## LaSH (space group P-6m2), pressurized to 3 GPa
r2SCAN results
V/N: 17.7 Å3/atom

## GeCl3 (space group R-3)
r2SCAN+D3(BJ) results
CBM effective mass: 1.60 m_e